GGA-PBEsol gives Ni substituting for Pt (next to 2 Cu and 10 Pt) in Pt8Cu (I4/mmm) (12.5% Ni-doped) a D(E) averaged from about 0.4 eV below to about 0.4 eV above E_F of 1.409 states/eV per atom, a spin polarization near E_F of -8.77 % and a maximum spin magnetic moment on a single atom of 0.439 μ_B.

GGA-PBEsol gives Ga substituting for Au in Au2Cu (I4/mmm) (1 of 18 replaced) a D(E) averaged from about 0.4 eV below to about 0.4 eV above E_F of 0.301 states/eV per atom.